We ran PBE+D3(BJ) on MgAl2SiO6 (P-3m1) (+1.5% biaxial strain in the (0001) plane) and found that its out-of-plane strain normal to (0001) is -1.121 %.

When WMoSTe3 (P3m1) (+1% biaxial strain in the (0001) plane) is calculated with rev-vdW-DF2, the out-of-plane strain normal to (0001) is -0.519 %.

We ran PBE on CoAl (R-3m) (-0.5% biaxial strain in the (0001) plane) and found that its out-of-plane strain normal to (0001) is 0.226 %.

We ran PBE on La4HfTi3O14 (R-3m) (-3.6% biaxial strain in the (0001) plane) and found that its out-of-plane strain normal to (0001) is 3.337 %.

When ScBi2FeO6 (R3) (+2% biaxial strain in the (0001) plane) is calculated with PBE, the out-of-plane strain normal to (0001) is -0.990 %.

We ran LDA on CsK2 (P63/mmc) (-2% biaxial strain in the (0001) plane) and found that its out-of-plane strain normal to (0001) is 1.405 %.

When RuCo2NiSi8 (R3m) (+2.25% biaxial strain in the (0001) plane) is calculated with PBE, the out-of-plane strain normal to (0001) is -1.887 %.

When MoReS3Se (P3m1) (-2% biaxial strain in the (0001) plane) is calculated with PBE+D3(BJ), the out-of-plane strain normal to (0001) is 1.586 %.

We ran r2SCAN on GeSb2Se2Te2 (R-3m) (+1.5% biaxial strain in the (0001) plane) and found that its out-of-plane strain normal to (0001) is -1.515 %.

When ZrTaCN (P3m1) (-1% biaxial strain in the (0001) plane) is calculated with PBE, the out-of-plane strain normal to (0001) is 0.528 %.

We ran r2SCAN on Mg2ZnO3 (P3m1) (-0.8% biaxial strain in the (0001) plane) and found that its out-of-plane strain normal to (0001) is 0.983 %.

We ran r2SCAN on In3Al2As5 (R3m) (-1% biaxial strain in the (0001) plane) and found that its out-of-plane strain normal to (0001) is 0.557 %.